[PBEsol on HSE06 geometries] diamond cubic Si (Fd-3m), Al on Si's site next to a vacancy of Si, charge 0, spin 1/2, about C2h symmetry, nucleus: Si with 4 Si at 2.35 to 2.36 Å, 3.96 Å from the atom with the most spin, mean of 4 alike (remark: sensitive to the k-mesh): integrated spin magnetization in the atom's Voronoi volume = 0.019 electrons